Calculated properties

crystal, symmetry, case, functional, net magnetic moment μ [μB/atom]
MnTiSb2, P-3m1, -, SCAN, 1.13
Na2MnSnSe4, I-4, +2.4% uniaxial strain along [001], hybrid DFT (HSE06), 0.00